Calculated properties

compound	space group	system	theory	remark	result
fcc Cu symmetric tilt Σ5 (210)/[001] GB with Mg solute	-	1 solute atom per 0.86 nm²	RPBE	only its sign in r2SCAN was checked against measurements	Rice-Wang change in the work of separation per solute atom (negative if embrittling) (solute at its most stable site on either fracture surface) -0.07 eV
amorphous mixed oxide of indium, gallium and zinc in the atomic proportions 1:3:6	-	O atom (bonded to 1 In, 1 Ga and 2 Zn at 1.86 to 2.35 Å), quenched, defect-free, sample ID 1	r²SCAN	such values missed their lab check; a learned potential made the glass	quadrupole coupling C_Q of ¹⁷O -2.85 MHz; field-gradient asymmetry η 0.72
the gas-phase dissociative ionization e⁻ + SnF2Cl2 → SnFCl2 + F⁺ + 2 e⁻	-	-	ωB97M-V//ωB97X-D3(BJ)	not checked against measurements	thermochemical threshold energy at 0 K 22.02 eV
4H-SiC	P63mc	B on C's site next to B on Si's site, in its lowest form at each charge	HSE06	not checked against measurements	relaxation volume (charge 0) 0.0 Å³; slope of the formation energy with tensile biaxial strain in the (001) plane (charge 0) 13 meV/%; slope of the formation energy with tensile strain under uniaxial stress along [100] (charge 0, minimum over orientations) -6 meV/%; slope of the formation energy with tensile strain under uniaxial stress along [100] (charge 0, maximum over orientations) 11 meV/%
HN(CH₃)₂(a) → N(CH₃)₂(a) + H(a) on RhAl(110)-Al/Rh	-	-	optB88-vdW//rev-vdW-DF2	not checked against measurements	reaction energy (each species adsorbed separately) 0.15 eV
cubic scandium sesquioxide	-	oxygen–scandium divacancy, lowest formation energy configuration for each q	HSE06	not checked against measurements	transition level above valence band (-2/-3) 5.43 eV; pressure coefficient of the transition level's height above the valence band (-2/-3) 15 meV/GPa; pressure coefficient of the transition level's depth below the conduction band (-2/-3) -7 meV/GPa
LuPdGa₂	Cmcm	r2SCAN-relaxed structure, a < c < b	PBEsol	-	ballistic conductance per area (across the (001) plane) 0.464 ×10¹⁵ S/m²; ballistic conductance per area (across the (100) plane) 0.538 ×10¹⁵ S/m²; ballistic conductance per area (across the (010) plane) 0.445 ×10¹⁵ S/m²; ballistic conductance per area (across the (110) plane) 0.522 ×10¹⁵ S/m²; ballistic conductance per area (across the (101) plane) 0.522 ×10¹⁵ S/m²; ballistic conductance per area (across the (011) plane) 0.483 ×10¹⁵ S/m²
C in place of one Ti atom 4.2 Å below the TiN(100) surface	-	C relaxes off the site	BEEF-vdW on rescaled rev-vdW-DF2 geometries	the same calculation in rev-vdW-DF2 missed its lab check on pure metals; run without spin, though it may be magnetic	substitution energy (C taken from gaseous CH4 minus 2 H2, Ti returned to solid Ti) 8.02 eV
Ga-doped 3C-SiC (F-43m) with 3.12% of the C sites substituted (1.5×10²¹ cm⁻³)	-	periodic dopants in the neutral charge state, lattice vectors of the r2SCAN-relaxed undoped host, spin-orbit effects omitted	TASK on r2SCAN geometries	not checked against measurements; the valence band edge is ill-defined	calculated mean energy of the second-lowest minority-spin impurity band in the gap (above the valence band edge) 1.21 eV; calculated bottom of the second-lowest minority-spin impurity band in the gap (above the valence band edge) 1.08 eV; calculated top of the second-lowest minority-spin impurity band in the gap (above the valence band edge) 1.40 eV; filling of the second-lowest minority-spin impurity band in the gap 52 %; share on Ga of the second-lowest minority-spin impurity band in the gap 30 %; share on Ga's neighbors of the second-lowest minority-spin impurity band in the gap 24 %
Sc in place of Al at the 180° domain wall on (10-10) in wurtzite AlN	-	the zigzag inversion boundary IDB*, charge 0, one defect per 185 Å² of wall, wall moving held flat	PBEsol on r2SCAN+rVV10 geometries	not checked against measurements	barrier for the wall to step through the defect (easier direction) 5.460 eV; barrier for the wall to step through the defect (harder direction) 5.585 eV; highest overall climb for the wall to pass the defect (easier direction) 5.689 eV; highest overall climb for the wall to pass the defect (harder direction) 5.689 eV; barrier for the same area of wall without the defect 5.594 eV
α-cristobalite SiO2(101) with 4.9 F per nm²	-	ligand transfer F* + BCl3 → Cl* + BFCl2, which hands Cl to a top Si atom (originally bonded to 3 O and 1 F), 1.63 nm² cell	ωB97M-V//r2SCAN+rVV10 with a CCSD(T) cluster correction	r2SCAN+rVV10 missed its lab check on barriers	activation barrier (from the adsorbed state) 1.59 eV; transition-state energy (relative to the separated reactants) 1.25 eV; reverse barrier (from the adsorbed products) 1.61 eV; overall barrier (largest rise from any state to a later one, desorption included) 1.59 eV
elemental silicon (Si)	-	Si interstitial, charge -1, spin 1/2, about C2v symmetry, nucleus: Si with 5 Si at 2.35 to 2.46 Å, 2.46 Å from the atom with the most spin, mean of 2 alike	DD-PBE0 on HSE06 geometries	probably depends on the cell's size; sensitive to the k-mesh; the isotropic part lacks core polarization	isotropic ²⁹Si hyperfine coupling a 16.1 MHz; axial ²⁹Si hyperfine coupling b (A∥ = a + 2b) 0.50 MHz
amorphous Si3N4 with 4.3 NH2 and 4.3 NH per nm²	-	reaction N-H* + Ru(EtCp)2 → N-Ru(EtCp)* + EtCpH (Ru(EtCp)2 = bis(ethylcyclopentadienyl)ruthenium) at a full inhibitor layer of methanesulfonic acid (bound by MeSO3H + NH2* → CH3SO3* + NH3; 3.4 per nm²), less one molecule per cell,, 1.16 nm² cell	ωB97M-V//r2SCAN+rVV10	not checked against measurements; a spectator ligand has slipped on or left its metal; an unconfirmed saddle; its edge-sharing tetrahedra may be unusually reactive; one patch of a glass that a learned potential made; the slab has a lower form	transition-state energy (relative to the separated reactants) 2.81 eV; activation barrier (from the adsorbed state) 3.84 eV; shift of the transition-state energy by the inhibitor (inhibited less uninhibited surface, each at its best site) 0.82 eV
H₃O⁺-assisted cleavage of the Si–N bond of Si(NH₂)₃-NH₂ (a Si3N4 model cluster) by HF in water	-	with 3 extra water molecules treated explicitly, 1 mol L⁻¹ preassembled etchant, via an associative pathway	r2SCAN-D4/SMD//B3LYP-D4	this method missed its lab check	Gibbs energy of the product complex relative to the separated reactants (25 °C) -214.3 kJ/mol
bare Rh(111)	-	O atom (bonded to C, and to Rh of the surface; accepting an H bond from O) of intact adsorbed acetylacetone (enol), coverage 1.01 per nm²	PBEsol ΔSCF on r2SCAN+rVV10 geometries	not checked against measurements	core-level O 1s binding-energy shift (relative to O bonded to C in gaseous Hacac, after adding the adsorbate-free surface's work function) -1.49 eV
YPdZn	P6̄2m	DFT-r2SCAN optimised crystal structure	r2SCAN + spin-orbit coupling + Boltzmann transport with a constant mean free path	the same calculation in r2SCAN missed its lab check; so anisotropic that a polycrystal's value can lie far from the mean	apparent carrier density from the size of the mean Hall coefficient at 295 K 5.20 ×10²² cm⁻³; Hall mobility at 295 K per nm of mean free path 0.825 cm²/(V s)